First-principles data

formula	symmetry	case	method	remark	result
NTa	#189	I interstitial migration, I replacing N by kick-out at equilibrium, rate-limiting saddle for [001] diffusion, I first shell 6 Ta + 8 N, Ta host atoms displaced off ideal sites	r²SCAN	rough, from a coarse k-mesh	relaxation volume 27.9 Å³
monoclinic O$_2$Zr	#14	complex of substitutional Ge on the Zr site and substitutional Ge on the Zr site, lowest-energy configuration for each charge state	HSE	not checked against measurements	relaxation volume (charge -2, Fermi level at the valence band top) 3.5 Å³; relaxation volume (charge -2, Fermi level at the conduction band bottom) 4.6 Å³; slope of the formation energy with tensile biaxial strain in the (001) plane (charge -2, Fermi level at the valence band top) 7 meV/%; slope of the formation energy with tensile strain under uniaxial stress along [100] (charge -2, Fermi level at the valence band top) -59 meV/%
zircon-type O$_4$SiZr	-	He interstitial defect, in the most stable geometry along its diffusion pathway	GGA-PBEsol	not checked against measurements	relaxation volume (charge 0) 2.3 Å³
ordered Hf$_{0.5}$Zr$_{0.5}$O$_2$	#7	complex of substitutional F on the O site and substitutional Sc on the Hf site, chemically ordered alloy, most stable configuration at every charge state	HSE	not checked against measurements	relaxation volume (charge -1, Fermi level at the valence band top) 3.0 Å³; relaxation volume (charge -1, Fermi level at the conduction band bottom) 1.2 Å³
Ta	#229	bound vacancy–nitrogen pair, N in 6-fold Ta coordination	r²SCAN	rough, from a coarse k-mesh	relaxation volume -2.8 Å³
wurtzite AlN	-	substitutional vanadium on the Al site, lowest-energy configuration for each charge state	DD-r2SCAN	not checked against measurements	relaxation volume (charge 0) 3.7 Å³; slope of the formation energy with tensile biaxial strain in the (001) plane (charge 0) -109 meV/%; slope of the formation energy with tensile strain under uniaxial stress along [100] (charge 0) -39 meV/%
α-quartz O$_2$Si	#154	complex of substitutional C on the O site and substitutional N on the O site, lowest-energy configuration for each charge state	r²SCAN	depends on the cell's size; not checked against measurements	relaxation volume (charge +1, Fermi level at the valence band top) -21.0 Å³; relaxation volume (charge +1, Fermi level at the conduction band bottom) -6.1 Å³; slope of the formation energy with tensile biaxial strain in the (001) plane (charge +1, Fermi level at the valence band top) 118 meV/%; slope of the formation energy with tensile strain under uniaxial stress along [100] (charge +1, Fermi level at the valence band top, minimum over orientations) -19 meV/%; slope of the formation energy with tensile strain under uniaxial stress along [100] (charge +1, Fermi level at the valence band top, maximum over orientations) 122 meV/%
rhombohedral AlLaO$_3$	-	complex of substitutional Ca on the La site and a H interstitial defect, lowest-energy configuration for each charge state	HSEsol	rough, as the host's stress is far from linear; the pair may not be bound; not checked against measurements	relaxation volume (charge -2, Fermi level at the valence band top) 4.7 Å³; relaxation volume (charge -2, Fermi level at the conduction band bottom) 8.2 Å³; slope of the formation energy with tensile biaxial strain in the (001) plane (charge -2, Fermi level at the valence band top) -6 meV/%; slope of the formation energy with tensile strain under uniaxial stress along [100] (charge -2, Fermi level at the valence band top, minimum over orientations) -148 meV/%; slope of the formation energy with tensile strain under uniaxial stress along [100] (charge -2, Fermi level at the valence band top, maximum over orientations) 74 meV/%
Si2N2O	Cmc21	Al on Si's site next to Al on Si's site, in its lowest form at each charge	HSE	not checked against measurements	relaxation volume (charge 0) 13.1 Å³
α-Al$_2$O$_3$	-	complex of substitutional Ga on the Al site and substitutional La on the Al site, lowest-energy configuration for each charge state	HSE	not checked against measurements	relaxation volume (charge +1, Fermi level at the valence band top) 21.4 Å³; relaxation volume (charge +1, Fermi level at the conduction band bottom) 29.6 Å³
zinc-blende GaAs	F-43m	Mg on Ga's site next to a vacancy of As, in its lowest form at each charge	HSEsol	the spin is unsure	relaxation volume (charge -2, Fermi level at the valence band top) -20.5 Å³; relaxation volume (charge -2, Fermi level at the conduction band bottom) -55.8 Å³; slope of the formation energy with tensile biaxial strain in the (001) plane (charge -2, Fermi level at the valence band top, minimum over orientations) 42 meV/%; slope of the formation energy with tensile biaxial strain in the (001) plane (charge -2, Fermi level at the valence band top, maximum over orientations) 250 meV/%; slope of the formation energy with tensile strain under uniaxial stress along [110] (charge -2, Fermi level at the valence band top, minimum over orientations) -11 meV/%; slope of the formation energy with tensile strain under uniaxial stress along [110] (charge -2, Fermi level at the valence band top, maximum over orientations) 149 meV/%
C	#227	complex of substitutional N and substitutional Sn, lowest-energy configuration for each charge state	DD-r2SCAN	-	relaxation volume (charge 0) 17.9 Å³; slope of the formation energy with tensile biaxial strain in the (001) plane (charge 0, minimum over orientations) -1017 meV/%; slope of the formation energy with tensile biaxial strain in the (001) plane (charge 0, maximum over orientations) -776 meV/%; slope of the formation energy with tensile strain under uniaxial stress along [110] (charge 0, minimum over orientations) -584 meV/%; slope of the formation energy with tensile strain under uniaxial stress along [110] (charge 0, maximum over orientations) -363 meV/%
beta-N$_4$Si$_3$	-	complex of substitutional Mg on the Si site and Si on the N site, lowest-energy configuration for each charge state	DD-r2SCAN	not checked against measurements	relaxation volume (charge +1, Fermi level at the valence band top) 2.5 Å³; relaxation volume (charge +1, Fermi level at the conduction band bottom) 4.8 Å³; slope of the formation energy with tensile biaxial strain in the (001) plane (charge +1, Fermi level at the valence band top) -198 meV/%; slope of the formation energy with tensile strain under uniaxial stress along [100] (charge +1, Fermi level at the valence band top, minimum over orientations) -115 meV/%; slope of the formation energy with tensile strain under uniaxial stress along [100] (charge +1, Fermi level at the valence band top, maximum over orientations) 2 meV/%
zinc-blende InP	#216	substitutional Mo on the In site, lowest-energy configuration for each charge state	r²SCAN	the spin is unsure	relaxation volume (charge 0) -10.1 Å³; slope of the formation energy with tensile biaxial strain in the (001) plane (charge 0) 39 meV/%; slope of the formation energy with tensile strain under uniaxial stress along [110] (charge 0) 19 meV/%
bixbyite In2O3	Ia-3	Hf on In's site next to N on O's site, in its lowest form at each charge	HSE	not checked against measurements	relaxation volume (charge 0) 0.6 Å³; slope of the formation energy with tensile biaxial strain in the (001) plane (charge 0, minimum over orientations) -16 meV/%; slope of the formation energy with tensile biaxial strain in the (001) plane (charge 0, maximum over orientations) 1 meV/%; slope of the formation energy with tensile strain under uniaxial stress along [110] (charge 0, minimum over orientations) -12 meV/%; slope of the formation energy with tensile strain under uniaxial stress along [110] (charge 0, maximum over orientations) 6 meV/%
polar orthorhombic HfO$_2$	#29	complex of substitutional La on the Hf site and a H interstitial defect, lowest-energy configuration for each charge state	r²SCAN	not checked against measurements	relaxation volume (charge -2, Fermi level at the valence band top) 16.6 Å³; relaxation volume (charge -2, Fermi level at the conduction band bottom) 13.0 Å³; slope of the formation energy with tensile biaxial strain in the (001) plane (charge -2, Fermi level at the valence band top) -225 meV/%; slope of the formation energy with tensile strain under uniaxial stress along [100] (charge -2, Fermi level at the valence band top) -42 meV/%
anatase O$_2$Ti	#141	complex of substitutional Mg on the Ti site and substitutional Y on the Ti site, lowest-energy configuration for each charge state	r²SCAN	the pair may not be bound; not checked against measurements	relaxation volume (charge -3, Fermi level at the valence band top) 19.1 Å³; relaxation volume (charge -3, Fermi level at the conduction band bottom) 20.8 Å³; slope of the formation energy with tensile biaxial strain in the (001) plane (charge -3, Fermi level at the valence band top) -368 meV/%; slope of the formation energy with tensile strain under uniaxial stress along [100] (charge -3, Fermi level at the valence band top, minimum over orientations) -158 meV/%; slope of the formation energy with tensile strain under uniaxial stress along [100] (charge -3, Fermi level at the valence band top, maximum over orientations) -140 meV/%
Si$_2$Zr	#63	He interstitial migration, at the highest saddle for in-plane diffusion in (010), He coordinated by 1 Zr and 2 Si, host Si displaced off lattice sites	r²SCAN	rough, from a coarse k-mesh	relaxation volume 12.6 Å³
zinc-blende AsB	-	complex of substitutional Si on the As site and a B vacancy defect, lowest-energy configuration for each charge state	r²SCAN	not checked against measurements	relaxation volume (charge -2, Fermi level at the valence band top) -4.3 Å³; relaxation volume (charge -2, Fermi level at the conduction band bottom) -2.0 Å³; slope of the formation energy with tensile biaxial strain in the (001) plane (charge -2, Fermi level at the valence band top) 58 meV/%; slope of the formation energy with tensile strain under uniaxial stress along [110] (charge -2, Fermi level at the valence band top, minimum over orientations) -35 meV/%; slope of the formation energy with tensile strain under uniaxial stress along [110] (charge -2, Fermi level at the valence band top, maximum over orientations) 92 meV/%
α-CaF$_2$	-	Br interstitial defect, in the most stable geometry along its diffusion pathway	HSE	not checked against measurements	relaxation volume (charge -1, Fermi level at the valence band top) 40.4 Å³; relaxation volume (charge -1, Fermi level at the conduction band bottom) 28.2 Å³
HfSiO4	I41/amd	Ti on Hf's site next to a vacancy of Hf, in its lowest form at each charge	r²SCAN	not checked against measurements	relaxation volume (charge 0) -3.9 Å³; slope of the formation energy with tensile biaxial strain in the (001) plane (charge 0) 130 meV/%; slope of the formation energy with tensile strain under uniaxial stress along [100] (charge 0, minimum over orientations) 62 meV/%; slope of the formation energy with tensile strain under uniaxial stress along [100] (charge 0, maximum over orientations) 62 meV/%
hexagonal GeO$_2$	-	complex of substitutional Al on the Ge site and substitutional Al on the Ge site, lowest-energy configuration for each charge state	DD-r2SCAN	not checked against measurements	relaxation volume (charge -1, Fermi level at the valence band top) 8.9 Å³; relaxation volume (charge -1, Fermi level at the conduction band bottom) 1.3 Å³
Cu2Al3	P-3m1	C at a vacancy of Cu near Cu on Al's site, replacing one 2d Al atom	r²SCAN	may depend on the cell's size	relaxation volume (180-site supercell) -4.9 Å³; distance from the defect atom to the nearest Al atom 1.93 Å
Si$_2$Ti	#70	I interstitial defect, lowest-energy site, I kicks out Si and occupies its site, I coordinated by 5 Ti and 10 Si, host Si displaced off-lattice	r²SCAN	rough, from a coarse k-mesh	relaxation volume 28.4 Å³
MoSi$_2$	#139	P interstitial defect, alternative low-energy site, P coordinated by 4 Si and 3 Mo, 0.73 Å from the nearest ideal Si position, with host Si displaced off-lattice	r²SCAN	rough, from a coarse k-mesh	relaxation volume 18.8 Å³
NTi$_2$	#136	Cl interstitial defect, additional low-energy Cl_i geometry, neighbours Ti ×6 and N ×2, nearest pristine-lattice Ti site at 1.77 Å	r²SCAN	rough, from a coarse k-mesh	relaxation volume 11.1 Å³
MgO	#225	S interstitial defect, in the most stable geometry along its diffusion pathway	HSE	a rival form or path lies close; not checked against measurements	relaxation volume (charge +2, Fermi level at the valence band top) 30.0 Å³; relaxation volume (charge +2, Fermi level at the conduction band bottom) 50.7 Å³
IrO$_2$	#136	V_Ir–N complex, N coordinated to 1 O, host O in off-lattice positions	r²SCAN	rough, from a coarse k-mesh	relaxation volume 1.3 Å³
wurtzite GaN	#186	complex of substitutional B on the Ga site and substitutional Mn on the Ga site, lowest-energy configuration for each charge state	DD-r2SCAN	not checked against measurements	relaxation volume (charge 0) -11.6 Å³; slope of the formation energy with tensile biaxial strain in the (001) plane (charge 0) 212 meV/%; slope of the formation energy with tensile strain under uniaxial stress along [100] (charge 0, minimum over orientations) 26 meV/%; slope of the formation energy with tensile strain under uniaxial stress along [100] (charge 0, maximum over orientations) 97 meV/%
Al$_3$Ti	#139	V_Al–Br complex, lowest-energy Al site, Br coordinated by 4 Ti and 8 Al	r²SCAN	rough, from a coarse k-mesh	relaxation volume 4.6 Å³
beta-Ga$_2$O$_3$	-	complex of substitutional Be on the Ga site and substitutional Mg on the Ga site, lowest-energy configuration for each charge state	r²SCAN	not checked against measurements	relaxation volume (charge 0) 0.0 Å³; slope of the formation energy with tensile biaxial strain in the (001) plane (charge 0) -11 meV/%; slope of the formation energy with tensile strain under uniaxial stress along [100] (charge 0) 17 meV/%
diamond-cubic Ge	-	complex of substitutional Bi and substitutional C, lowest-energy configuration for each charge state	r²SCAN	-	relaxation volume (charge 0) -5.6 Å³; slope of the formation energy with tensile biaxial strain in the (001) plane (charge 0) 33 meV/%; slope of the formation energy with tensile strain under uniaxial stress along [110] (charge 0, minimum over orientations) -18 meV/%; slope of the formation energy with tensile strain under uniaxial stress along [110] (charge 0, maximum over orientations) 50 meV/%